| formula | space group | method | remark | ΔE_mix vs. Pmc21 MgCdSTe and Pmc21 MgMnSTe [meV/atom] |
|---|---|---|---|---|
| monoclinic CdMg2MnS2Te2 | Cm, monoclinic | HSE12s | doubtful: it includes the strain energy of another functional's geometry | -1.006 |